DFT results

We ran PET-OMat-S (machine-learned potential) on CoPtPdNi in I-4m2 (remark: without LO-TO splitting) and found that its top optical phonon is 227 cm⁻¹.